Simulation summary

## capture of a free electron by vapor-phase Mn(SiH3)(CO)5 with dissociation to Mn(SiH3)(CO)4⁻ + CO
B2GP-PLYP-D3(BJ)//ωB97X-D3(BJ) results
remark: not checked against measurements
thermodynamic threshold energy at 0 K: -1.00 eV

## alpha-quartz SiO2, Si vacancy defect (v_Si), M_tot = 0 μ_B at q = 0, M_tot = 1 μ_B at q = -1, metastable state at q = 0
HISS results
remark: may be a broken-symmetry spin state; one charge is never the lowest (negative U); the carrier's state changes on the way, so the curve is extrapolated; the carrier changes its orbital on the way; one vibration describes it poorly; from an extrapolated curve; such barriers missed their lab check, and real ones can be far lower
classical barrier to electron trapping by the defect in charge state 0, from configuration-coordinate curves: 0.39 eV

## interstitial H near the interface of SiO2 on relaxed Si0.25Ge0.75(001), 1.5 Å into the amorphous SiO2 from interface 2, bonded to 1 O at charge +1, bonded to 1 Si at charge -1
TASK results
remark: one site in one model; shallow levels aren't counted; its depth differs with its charge
defect charge q stable over the whole Si0.25Ge0.75 bandgap: -1 e

## solution-phase reaction H2O2 + SiF(OH)2(CH2SiH3) → H2O + SiF(OH)2(OCH2SiH3) (solvent: water), 1 mol dm⁻³ in pure water, undissociated forms, no explicit solvent
ωB97M-V/SMD//B3LYP-D4 results
remark: checked against only a few measurements
ΔG_rxn at 25 °C: -299.1 kJ mol⁻¹
reaction energy (electronic, no ZPE or thermal corrections): -317.2 kJ mol⁻¹

## amorphous Ga-Zn oxide (Ga:Zn = 1:5), Zn atom (bonded to 4 O; 3.91 Å from the defect) at interstitial H (charge -1; as H on metal; nearest metals Zn at 1.6 Å, Zn at 1.7 Å, Zn at 2.4 Å, Zn at 2.4 Å and Zn at 3.0 Å)
HSE06 on r2SCAN geometries results
remark: such values missed their lab check; a learned potential made the glass; usually not the lowest form at this charge
nuclear quadrupole coupling constant C_Q of ⁶⁷Zn: 26.8 MHz

## N,N-dimethylsilylamine adsorbed on clean Re(0001), intact molecule, surface coverage 0.95 nm^-2
r2SCAN+rVV10 results
shortest bond from adsorbate Si to surface Re: 2.46 Å
shortest bond from adsorbate N to surface Re: 2.30 Å
shortest bond from adsorbate H to surface Re: 1.77 Å
maximum adsorption-induced Si–H bond length change: 0.266 Å
maximum adsorption-induced Si–N bond length change: 0.099 Å
maximum adsorption-induced C–N bond length change: 0.023 Å

## bare Ti(0001) slab, surface Ti atom (bonded to 9 Ti, and to 2 Cl of the adsorbate; 0.2 Å above the adsorbate-free surface's top heavy atom) beside reacted HfCl4 (split into Cl2Hf (on Ti) and 2 × Cl (on Ti)), adsorption density 0.84 nm⁻²
RPBE ΔSCF on r2SCAN+rVV10 geometries results
remark: its lab check passed, but had no case like this; other products may be lower
Ti 2p3/2 core-level binding energy relative to E_F (calibrated against one experimental peak): 453.85 eV
Ti 2p3/2 core-level shift with respect to the substrate line: 0.12 eV

## GaSb (F-43m), tensile loading in the [211] direction, uniaxial stress state
RPBE results
remark: not checked against measurements
engineering strain at the peak of the tensile stress–strain curve: 17.5 %

## product complex of the gas-phase protolysis Sn(N(CH3)2)4 + CH3OH → Sn(N(CH3)2)3(CH3O) + HN(CH3)2, S = 0
ωB97X-D3(BJ) results
Sn-N internuclear distance for the bond broken in going from reactants to products: 2.48 Å
bond order (Mayer) of the Sn–N bond broken on going from reactants to products: 0.32
H-O internuclear distance for the bond broken in going from reactants to products: 2.26 Å
bond order (Mayer) of the H–O bond broken on going from reactants to products: 0.00
distance between the Sn and O atoms that become bonded in the reaction: 1.99 Å
MBO(Sn–O) for the bond formed during the reaction: 0.77

## H/Si(100)-(2×1) at 1 ML coverage (one H on each dimerized Si), band of the bend of CH bonded to two C (the 5th highest in wavenumber of 9 such; 2 modes per cell) at the reacting site after the step Si-H* + SiPh(OMe)3 → Si-SiPh(OMe)2* + MeOH, 1.2 nm² supercell
rev-vdW-DF2 results
remark: the product may have lower forms
intensity-weighted mean harmonic frequency: 968 1/cm

## cleavage of NiCl2* into NiCl* and Cl* on NiSi(111) with Ni/Si termination and 6.9 preadsorbed Cl per nm², 1.16 nm² surface supercell
harmonic transition-state theory on RPBE//rev-vdW-DF2 results
remark: the saddle has no imaginary mode on a rigid slab; the layer rearranges into a higher form than its reference, and a lower one may exist
log10 of the reactive sticking probability at 300 °C, assuming no blocking by the layer: -4.1

## MoO2Cl2* dissociation into MoOCl2* and O* on Si-terminated Mo3Si(110) with 17.7 preadsorbed Mo atoms per nm², 1.35 nm² surface supercell
harmonic transition-state theory on r2SCAN+rVV10//rev-vdW-DF2 results
remark: the same calculation in rev-vdW-DF2 missed its lab check on clean surfaces' barriers; the barrier may be far too high, as the path may not begin at the reactant's lowest pose; may be too fast, as any rise to the separated fragments isn't counted
common logarithm of the reaction probability per molecule striking the surface from the gas at 300 °C: 0.0

## (100) surface of Si0.5Ge0.5 in the 2×1 reconstruction with one H at each end of every dimer, etch step (*Ge)(*Si)Ge(OH)2 + H2O(g) + H2O(g) → (*Ge)Ge(OH)3 + *SiH + H2O(g) (H2O breaking the Ge-Si back bond, with a second H2O as the proton's relay; once the site has reacted with 1 H2O), the Ge whose 2.40 Å bond is severed, initially bonded to O (1.79, 1.80 Å), Si (2.40 Å) and Ge (2.44 Å), simulation cell of 1.22 nm²
r2SCAN+rVV10 results
remark: not checked against measurements; one random arrangement of the alloy
total adsorption energy of the two co-adsorbed reactants (negative for exothermic adsorption): -1.07 eV
ΣE(isolated products) − ΣE(isolated reactants): -0.02 eV
relative energy of the adsorbed product state (separated reactants = 0): -0.32 eV
desorption energy of the gas-phase product: 0.30 eV

## beta-Ga2O3 (C2/m), S-on-O substitution (S_O), charge +2, at a 3-fold site of O, C1 symmetry, atom: the defect's S, with 1 O and 3 Ga as neighbours
r2SCAN results
largest principal self-force constant with all other atoms frozen: 24.3 eV/Å²
on-site IFC (intermediate axis, other atoms fixed): 20.1 eV/Å²
smallest eigenvalue of the on-site force-constant matrix with all other atoms held fixed: 10.4 eV/Å²

## A-La2O3, vacancy–Hf complex (v_La–Hf_La), charge -1, spin 1/2, about C1 symmetry, nucleus: La with 7 O at 2.38 to 2.79 Å, 2.57 Å from the atom with the most spin
PBEsol on HSE06 geometries results
remark: this charge is never the stable one; not fully relaxed
integrated spin magnetization in the atom's Voronoi volume: -0.002 electrons

## reaction MoO2(acac)2(g) + 3 Si2H6(g) → Mo(s) + 2 CH2CCHCCH(g) + 6 SiO(g) + 12 H2(g), acac: acetylacetonate
ωB97M-V with measured sublimation enthalpies results
remark: this method missed its lab check
enthalpy of reaction at 298 K: 13.41 eV